First-principles data

crystal; space group; case; method; remark; result
bare α-Al2O3(1-102); -; Cl atom (bonded to Si, and to Al of the surface) of intact adsorbed SiMe3Cl, coverage 0.82 per nm²; PBEsol ΔSCF on r2SCAN+rVV10 geometries; "its lab check passed, but had no case like this; at best metastable, as a reacted form is lower"; core-level Cl 2p3/2 binding energy (from the vacuum level of the adsorbate-free surface, calibrated to one measured line) 205.48 eV
wurtzite AlN; P63mc; B on Al's site next to Hf on Al's site, charge 0, spin 1/2, about C1 symmetry; r2SCAN on HSE06 geometries; -; "net spin on all the Al atoms 0.27 electrons; net spin on all the B atoms 0.03 electrons; net spin on all the Hf atoms 0.39 electrons; net spin on all the N atoms 0.31 electrons"